## Fe_5/GaN(10-10) (clean surface), best structure from the search, no reaction with the substrate
PBEsol results
remark: the same calculation in r2SCAN+rVV10 missed its lab check
E_f/atom, referenced to the bulk metal: 1.52 eV
E_bind per atom, free-atom reference (positive = stable): 4.13 eV
energy to split into supported clusters of 3 and 2 atoms: 1.54 eV

## Pd_6 supported on the 0.5 ML (2×1) phase of O chemisorbed in the threefold hollows of W(110), best structure from the search, no reaction with the substrate
r²SCAN+rVV10 results
remark: this method missed its lab check; a larger cell may hold a lower, longer shape; this method wrongly makes the bulk metal magnetic; the flat form isn't level
E_f/atom, referenced to the bulk metal: 0.43 eV

## Ru_4 cluster supported on a MoTe2 monolayer, best structure from the search, no reaction with the substrate
r²SCAN+rVV10 results
remark: this method missed its lab check; rests on an intact structure that is metastable against reacting with the surface
E_f/atom, referenced to the bulk metal: 2.89 eV
E_bind per atom, free-atom reference (positive = stable): 3.78 eV
energy to split into supported clusters of 2 and 2 atoms: 3.43 eV

## 4-atom Ni cluster on β-Si3N4(10-10) with 4.5 NH2 and 4.5 NH per nm², best structure from the search, no reaction with the substrate
rev-vdW-DF2 results
remark: the same calculation in r2SCAN+rVV10 missed its lab check; an atom lies within the surface
E_f/atom, referenced to the bulk metal: 1.91 eV